Simulation summary

CsCl-type PdIn, Sb incorporated on the In sublattice, 1 in 16
functional: DFT (LDA)
density of states within about 0.4 eV of the Fermi level: 0.326 states/eV per atom

RhNi3Si2 in Pmc2_1, orthorhombic
functional: DFT (LDA)
density of states within about 0.4 eV of the Fermi level: 0.324 states/eV per atom